First-principles data

- beta1-Cu3Al (space group Fm-3m), +1.5% biaxial strain in the (110) plane: hybrid DFT (HSE06) density of states within about 0.2 eV of the Fermi energy 0.213 states/eV per atom, mean Fermi speed 14.79 10⁵ m/s
- V2Se3 (space group C2/m), +0.8% uniaxial strain along [010]: vdW-DF-C09 (remark: doubtful: the average over energy may be far from the value at the Fermi level itself, and can even change the other way) density of states within about 0.2 eV of the Fermi energy 0.431 states/eV per atom
- monoclinic HfTaS2Se2 (space group C2/m, monoclinic): DFT-LDA density of states within about 0.2 eV of the Fermi energy 0.371 states/eV per atom
- orthorhombic NiIrPt (space group Imma, orthorhombic), 4.5 GPa: hybrid DFT (HSE06) density of states within about 0.2 eV of the Fermi energy 1.001 states/eV per atom
- Hf2NbSi2Ge (space group Cmmm): r²SCAN+SOC (remark: doubtful) density of states within about 0.2 eV of the Fermi energy 0.452 states/eV per atom
- tetragonal RuCo3Al4 (space group P4/mmm, tetragonal): optPBE-vdW density of states within about 0.2 eV of the Fermi energy 0.314 states/eV per atom
- rhombohedral Ba4AgAu2Bi (space group R-3m, rhombohedral), in the Ca4AgAu2Bi lattice: DFT (PBEsol) density of states within about 0.2 eV of the Fermi energy 0.424 states/eV per atom
- cubic copper(I) phosphate (space group P-43m, cubic): MS0 density of states within about 0.2 eV of the Fermi energy 0.251 states/eV per atom
- hexagonal MgSc2N (space group P63/mmc, hexagonal): DFT (PBEsol) density of states within about 0.2 eV of the Fermi energy 0.981 states/eV per atom
- monoclinic TaWV2C4 (space group C2/m, monoclinic): hybrid DFT (HSE06) density of states within about 0.2 eV of the Fermi energy 0.297 states/eV per atom
- Mn5Pt (space group P-62m): DFT (r2SCAN) density of states within about 0.2 eV of the Fermi energy 1.200 states/eV per atom, GH 132.3 GPa, modulus of elasticity (Hill average) 347.3 GPa, C11 461.0 GPa, C12 261.9 GPa, C13 188.9 GPa
- hexagonal vanadium digermanide (space group P6222, hexagonal), +3.6% isotropic strain within the (11-20) plane: DFT (r2SCAN) density of states within about 0.2 eV of the Fermi energy 0.645 states/eV per atom, strain-induced change in total energy 37.36 meV per atom, ⟨σ∥⟩ (tension positive) 10.79 GPa
- monoclinic V2Mn2C3 (space group C2/m, monoclinic): mBEEF density of states within about 0.2 eV of the Fermi energy 0.382 states/eV per atom, DOS spin polarization near EF -15.99 %, largest local magnetic moment (spin contribution) 3.003 Bohr magnetons
- tetragonal Ta2Al3 (space group I4/mmm, tetragonal): hybrid DFT (HSE06) density of states within about 0.2 eV of the Fermi energy 0.581 states/eV per atom
- cubic V3IrN (space group Pm-3m, cubic): BEEF-vdW density of states within about 0.2 eV of the Fermi energy 0.846 states/eV per atom, GH 117.2 GPa, modulus of elasticity (Hill average) 305.6 GPa, C11 459.5 GPa, C12 158.7 GPa, C44 99.16 GPa
- monoclinic NiIrGe2 (space group P21/m, monoclinic): HISS+SOC density of states within about 0.2 eV of the Fermi energy 0.225 states/eV per atom
- tetragonal Y2Sb (space group P4/nmm, tetragonal): DFT (PBEsol) density of states within about 0.2 eV of the Fermi energy 0.787 states/eV per atom, GH 39.12 GPa, modulus of elasticity (Hill average) 98.29 GPa, C11 105.1 GPa, C12 47.91 GPa, C13 36.96 GPa
- tetragonal Ni2CuAl (space group P4/mmm, tetragonal): DFT (r2SCAN) density of states within about 0.2 eV of the Fermi energy 0.259 states/eV per atom, mean Fermi speed 4.558 10⁵ m/s, GH 88.63 GPa, modulus of elasticity (Hill average) 229.9 GPa, C11 276.4 GPa, C12 120.7 GPa
- monoclinic In3AlN2P2 (space group Cm, monoclinic), in the In3AlN2As2 lattice: optB88-vdW density of states within about 0.2 eV of the Fermi energy 0.105 states/eV per atom
- tetragonal Mo2Au (space group I4/mmm, tetragonal), 10 GPa: mBEEF density of states within about 0.2 eV of the Fermi energy 0.629 states/eV per atom, mean Fermi speed 6.034 10⁵ m/s
- cubic MgNbRh2 (space group Fm-3m, cubic), in the MgNbFe2 lattice: hybrid DFT (HSE06) density of states within about 0.2 eV of the Fermi energy 0.645 states/eV per atom, mean Fermi speed 3.512 10⁵ m/s, C11 102.6 GPa, C12 170.7 GPa, C44 56.85 GPa
- trigonal MgSnZnSe3 (space group P3m1, trigonal): WC density of states within about 0.2 eV of the Fermi energy 0.061 states/eV per atom
- cubic Ir3GaC (space group Pm-3m, cubic): BLYP density of states within about 0.2 eV of the Fermi energy 0.849 states/eV per atom
- tetragonal Pt4S (space group P-421c, tetragonal): HSEsol density of states within about 0.2 eV of the Fermi energy 0.235 states/eV per atom
- tetragonal Sc2PtCu2 (space group I4/mmm, tetragonal), -2.4% uniaxial strain parallel to [110]: rMS-RPBEl density of states within about 0.2 eV of the Fermi energy 0.372 states/eV per atom
- tetragonal HfAg (space group P4/nmm, tetragonal): hybrid DFT (HSE06) density of states within about 0.2 eV of the Fermi energy 0.420 states/eV per atom, mean Fermi speed 5.742 10⁵ m/s
- trigonal Ag8Li (space group P-3m1, trigonal), -2.25% uniaxial strain parallel to [0001]: DFT-LDA density of states within about 0.2 eV of the Fermi energy 0.276 states/eV per atom
- β-molybdenum digermanide, ε = +3% along [100], all other strain components zero: vdW-DF-cx density of states within about 0.2 eV of the Fermi energy 0.257 states/eV per atom, mean Fermi speed 3.749 10⁵ m/s, strain-induced change in total energy 12.77 meV per atom, axial stress under uniaxial loading (tensile positive) 8.764 GPa
- tetragonal FePt2Ni (space group P4/mmm, tetragonal), [110]–[001] shear strain: +4.5%: DFT (r2SCAN) density of states within about 0.2 eV of the Fermi energy 0.569 states/eV per atom, mean Fermi speed 4.421 10⁵ m/s, DOS spin polarization near EF -52.44 %, largest local magnetic moment (spin contribution) 3.493 Bohr magnetons, strain-induced change in total energy 10.74 meV per atom, shearing stress (τ) 5.641 GPa
- NbCoNiAl (space group F-43m): PBEsol+SOC density of states within about 0.2 eV of the Fermi energy 1.012 states/eV per atom, largest local magnetic moment (spin contribution) 0.453 Bohr magnetons, largest absolute orbital contribution to an atom's magnetic moment 0.023 Bohr magnetons
- TaRu2RhAl2 (space group P4mm): hybrid DFT (HSE06) density of states within about 0.2 eV of the Fermi energy 0.213 states/eV per atom
- orthorhombic Hf3Ga3Al2 (space group Pmmm, orthorhombic): DFT-LDA density of states within about 0.2 eV of the Fermi energy 0.464 states/eV per atom